Computed values

[r2SCAN+rVV10] Si(111) with a full layer of H, one on each top Si atom, etch step (*Si)GeI3 + HF(g) → *SiH + GeI3F(g) (HF breaking the last Ge-Si back bond), 1.15 nm² slab cell (remark: not checked against measurements): ΔE_ads before reaction (negative if bound) = -0.27 eV, overall reaction energy, separated reactants to separated products = 0.16 eV, reaction energy from the separated reactants to the adsorbed products, before desorption = -0.16 eV, energy of the desorbed gaseous product relative to its adsorbed state = 0.32 eV
[ωB97M-V//r2SCAN+rVV10] α-cristobalite SiO2(101) with 4.9 single Si-OH groups per nm², reaction O-AlMe(OiPr)* + H → O-AlMe(OCMe2)* + H2 (hydrogen abstraction by a radical; following O-H* + AlMe2(OiPr) → O-AlMe(OiPr)* + CH4; the grafted Al is bonded to one O and one OH of the surface), in-plane supercell area 1.63 nm² (remark: not checked against measurements): adsorption energy of the reactant before it reacts (negative values mean binding) = 0.17 eV, reaction energy ΔE, separated reactants → separated products = -0.36 eV, reaction energy from separated reactants to adsorbed products, before desorption = -0.43 eV, energy needed to release the adsorbed product into the gas phase = 0.07 eV
[RPBE//r2SCAN+rVV10] otherwise H-covered Si(001)-2×1, with its top two layers of Ge, reaction B2H6(g) → BH3* + BH3(g) (dissociative adsorption) at the two atoms of one dimer (bare Ge and bare Ge), in-plane supercell area 2.36 nm² (remark: not checked against measurements): adsorption energy of the reactant before it reacts (negative values mean binding) = 0.21 eV, reaction energy ΔE, separated reactants → separated products = 1.06 eV